Calculated properties

Task: estimate the LDA result for TiRhBi in F-43m, #216.
Answer: K_0 149 GPa

Task: estimate the r²SCAN result for Al5Sn in Cmmm, #65 (fixed Al5Ge cell).
Answer: electron-phonon resistivity at 300 K 3.4 μΩ-cm

Task: estimate the LDA result for B2NP in P-4m2, #115.
Answer: conduction-band effective mass 0.29 mₑ

Task: estimate the GGA-PBEsol result for Hf2PtNiGe2 in P-4m2.
Answer: formation energy per atom -0.87 eV per atom

Task: estimate the PBEsol+D3(BJ)+SOC result for RbCsMgBrCl3 in I4mm, #107 ((001) plane strained biaxially by +1%).
Answer: average volume per atom 29.4 Å³/atom

Q: What does GAM give for SrZrAu2Zn2 in P-3m1, #164?
A: The density of states N(E) averaged over approximately E_F ± 0.2 eV is 0.645 states/eV per atom.

Q: What does TASK give for magnesium tin nitride in P3m1, #156 (remark: doubtful)?
A: The direction-averaged hole mass m_h (harmonic mean) is 0.474 mₑ.

Task: estimate the r²SCAN result for Sn4SSe2Te in C2/m.
Answer: average volume per atom 27.7 Å³/atom